Computed values

Experiment gives ScCl3 (R-3) a density of 2.4 g/cm³ (298 K). scandium trichloride (space group R3̄) was studied in r²SCAN+D4, where its crystal density equals 2.41 g/cm^3 and its energy relative to competing phases equals -394 meV per atom. BiCO₂I₃ (space group P4/mmm) was studied in r²SCAN+D4, where its crystal density equals 4.57 g/cm^3. NaBaLuF6 (space group I-4) was studied in r2SCAN, where its crystal density equals 4.67 g/cm^3, its energy relative to competing phases equals 119 meV per atom and its cohesion energy equals 5.32 eV per atom. Within r²SCAN+rVV10, cesium silver gold chloride (Cs₂AgAuCl₆) (space group I4/mmm) is found to have a crystal density of 4.57 g/cm^3, an energy relative to competing phases of -16 meV per atom and a cohesion energy of 3.02 eV per atom. Within r2SCAN, BaAuGe (space group Fmm2) is found to have a crystal density of 7.99 g/cm^3, an energy relative to competing phases of 15 meV per atom, a cohesion energy of 3.86 eV per atom and an electronic density of states at the Fermi level N(E_F) of 0.39 per eV per atom. Experiment gives ZrBr2 (phase not stated) a density of 5 g/cm³. Within r²SCAN+rVV10, zirconium(II) bromide (space group Pmn2₁) is found to have a crystal density of 5.36 g/cm^3, an energy relative to competing phases of 13 meV per atom and a cohesion energy of 4.48 eV per atom. BaCuS4 (space group P4/m) was studied in r²SCAN+rVV10, where its crystal density equals 3.57 g/cm^3, its energy relative to competing phases equals 78 meV per atom, its cohesion energy equals 4.01 eV per atom and its electronic density of states at the Fermi level N(E_F) equals 0.19 per eV per atom. CsInSi₂S₆ (space group I4/mcm) was studied in r²SCAN+rVV10, where its crystal density equals 2.73 g/cm^3 and its cohesion energy equals 4.07 eV per atom. cesium copper manganese telluride (CsCuMnTe₂) (space group I4̄m2) was studied in r²SCAN+rVV10, where its crystal density equals 5.68 g/cm^3, its energy relative to competing phases equals -11 meV per atom and its cohesion energy equals 3.43 eV per atom. TaI2BrF6 (space group P1) was studied in r²SCAN+D4, where its crystal density equals 4.48 g/cm^3 and its energy relative to competing phases equals 16 meV per atom. LaTh intermetallic (space group P4/mmm) was studied in r2SCAN, where its crystal density equals 9.11 g/cm^3, its energy relative to competing phases equals 65 meV per atom, its cohesion energy equals 4.86 eV per atom and its electronic density of states at the Fermi level N(E_F) equals 1.57 per eV per atom. Within r2SCAN, BaIn2H2 (space group P-3m1) is found to have a crystal density of 5.74 g/cm^3, an energy relative to competing phases of -43 meV per atom, a cohesion energy of 2.79 eV per atom and an electronic density of states at the Fermi level N(E_F) of 0.04 per eV per atom. Within r²SCAN+rVV10, BiMnTe2I (space group R3m) is found to have a crystal density of 6.55 g/cm^3, an energy relative to competing phases of 18 meV per atom and a cohesion energy of 2.96 eV per atom. La₂AcTl intermetallic (space group P4₂/mmc) was studied in r²SCAN+rVV10, where its crystal density equals 8.73 g/cm^3, its cohesion energy equals 3.95 eV per atom and its electronic density of states at the Fermi level N(E_F) equals 1.175 per eV per atom. BeIBr (space group Pmm2) was studied in rev-vdW-DF2, where its crystal density equals 4.32 g/cm^3 and its energy relative to competing phases equals 50 meV per atom. In the lab, CaMoO3 (perovskite type, Pnma) shows a density of 5.171 g/cm³ (X-ray cell volume). cubic perovskite CaMoO₃ was studied in r2SCAN, where its crystal density equals 4.99 g/cm^3, its energy relative to competing phases equals 125 meV per atom, its cohesion energy equals 5.77 eV per atom and its electronic density of states at the Fermi level N(E_F) equals 0.26 per eV per atom.